GaIn2N3 [Amm2, No. 38] by PET-MAD-S 1.6 (machine-learned potential) -> atomic volume 13.6 Å3/atom
Ni2AgIn2 [P3m1, No. 156] by r²SCAN-L -> mean density of states in a window of roughly ±0.2 eV centred on EF 0.584 states/eV per atom
C18H19I2FeN6O3S2 [Cc] by rVV10 -> atomic volume 11.6 Å3/atom
FeCoPd2 [P3m1, No. 156] by EAM (force field) -> atomic volume 13.2 Å3/atom
YAlO2S [P4mm], -1.2% biaxial strain in the (001) plane by TASK -> onset energy of strong light absorption (abs. coeff. 10/μm) 5.875 eV, reflectance at 589 nm 11.05 %, refractive index at a wavelength of 589 nm 1.996, k (589 nm) 0.000, refractive index at a wavelength of 193 nm 2.638, k (193 nm) 0.355
RhGa2Al6 [P-62m, No. 189] by SCAN (remark: doubtful: it includes the strain energy of another functional's geometry) -> E_f -0.35 eV/atom
Co2Al3 [P-3m1], +2% biaxial strain in the (11-20) plane by MEAM (force field) -> strain energy 9.119 meV per atom, average in-plane stress (tensile positive) 5.063 GPa
Sc2W [I4/mmm], on the lattice of U2W by HSE03 -> calculated VBM–CBM gap 0.00 eV